DFT results

According to PET-MAD-S 1.6 (machine-learned potential), V₃GeTe₅Se (Fmm2) (strained +4.5% in shear between [010] and [001]) has an energy relative to the unstrained cell of 7.345 meV/atom and a shear stress of 2.478 GPa.